ordered In0.25Ga0.25Al0.5As0.25P0.5Sb0.25 (No. 6), 3/3 superlattice / PET-MAD-S 1.6 (machine-learned potential) / atomic volume 24 Å³/atom
ordered Cd0.5Zn0.5S (No. 115) / DFT (r2SCAN) / electron effective mass 0.17 mₑ
TaBiPb2O6 (No. 38) / DFT (r2SCAN) / electron effective mass 0.54 mₑ
NiPdGeSi (Pm), 2 + 2 superlattice / DFT (r2SCAN) / electronic density of states near the Fermi level (within about 0.4 eV) 0.293 states/eV per atom
TiSe2 (titanium diselenide), sheet, bilayer, parallel stacking, Se above subsurface Se / DFT (LDA) / electronic density of states near the Fermi level (within about 0.2 eV) 0.303 states/eV per atom
IrNi (No. 47), 3/3 superlattice / PET-OMat-S (machine-learned potential) / atomic volume 13 Å³/atom
ordered Ga0.5Al0.5Sb0.5As0.5 (No. 6), 1/1 superlattice / PET-OMAD-S (machine-learned potential) / Debye temperature from elastic constants 292.7 K
ordered Mo0.5W0.5SSe (No. 187), 1/1 superlattice / GFN1-xTB (tight binding) (remark: doubtful: it relaxed to a cell whose proportions differ from the given one's by over 8%) / harmonic mean of the directional hole effective masses 1.087 mₑ / arithmetic mean of the Voigt and Reuss shear moduli 33.09 GPa / Young's modulus E in the Hill approximation 82.82 GPa / elastic stiffness coefficient c11 166.1 GPa / elastic stiffness coefficient c12 30.85 GPa / elastic stiffness coefficient c13 10.70 GPa
MnBi2Te4, sheet / PBE+rVV10L+U / E_vac − E_VBM 4.9 eV
AlCuPtAg (No. 123), 2/2 superlattice / EAM (force field) / atomic volume 15 Å³/atom
2H-CuGaO2 (P63/mmc) / DFT (LDA) / heat of formation -1.5 eV/atom
Cu3TeSe (No. 99), 1/1 superlattice / DFT-PBEsol / atomic volume 17 Å³/atom